Q: What does DFT-HSE06 give for SrBiPO6 [P312] (in the unit cell of BaBiPO6)?
A: The calculated smallest direct gap is 2.936 eV.

Task: estimate the evGW0@r2SCAN result for Ruddlesden-Popper barium orthostannate [I4/mmm] (uniaxial strain ∥ [100]: +3%).
Answer: calculated smallest direct gap 5.054 eV

Q: What does evGW0@r2SCAN give for MgCd2WO6 [R3] (under +4.5% shear between [0001] and [11-20])?
A: The calculated smallest direct gap is 4.048 eV.

Q: What does SCAN give for HfTi2Pt4Bi4 [I-42m]?
A: The calculated smallest direct gap is 0.822 eV.

Task: estimate the DFT-r2SCAN result for ScAlB2N4 [Pm].
Answer: calculated smallest direct gap 2.610 eV

Q: What does DFT (LDA) give for Mg3PCl3 [Pm-3m]?
A: The calculated smallest direct gap is 2.224 eV.

Task: estimate the sX-LDA result for Al2NP [Cm] (uniaxial strain ∥ [100]: -3%).
Answer: calculated smallest direct gap 0.599 eV

Task: estimate the BLYP result for Sn3SeTe2 [Immm] (in the unit cell of Pb3SeTe2) (remark: doubtful: the gap is so narrow that the bands may be crossed or inverted).
Answer: calculated smallest direct gap 0.103 eV

Task: estimate the PBEsol+D3(BJ) result for Ga2AlP2Sb [I-4m2] (at 4.5 GPa).
Answer: calculated smallest direct gap 0.593 eV

Task: estimate the DFT-HSE06 result for Mg2ZnO3 [Immm] (+1.6% axial strain along [001] at fixed cross-section).
Answer: calculated smallest direct gap 5.133 eV

Q: What does r2SCAN0 give for LiBaScSb2 [I-4m2]?
A: The calculated smallest direct gap is 1.950 eV.

Q: What does SCAN give for Rb2Ca2SbBi [P4mm] (on the lattice of K2Ca2SbBi)?
A: The calculated smallest direct gap is 1.887 eV.